DFT results

[DFT-HSE06] Bi2Ag2K3Cs (Pm) (remark: doubtful: it includes the strain energy of another functional's geometry): excess enthalpy over a mechanical mixture of Cmcm K2AgBi and Cmcm Cs2AgBi = 9.257 meV atom⁻¹